DFT results

Calculations on the Ar interstitial in ferroelectric orthorhombic HfO2 with r2SCAN with HSE06 band edges yield a (4+/3+) thermodynamic transition level above the valence band edge of 0.12 eV, a (4+/3+) thermodynamic transition level below the conduction band edge of 5.96 eV, a (3+/2+) thermodynamic transition level above the valence band edge of 0.90 eV, a (3+/2+) thermodynamic transition level below the conduction band edge of 5.19 eV, a (2+/0) thermodynamic transition level above the valence band edge of 1.36 eV and a (2+/0) thermodynamic transition level below the conduction band edge of 4.73 eV.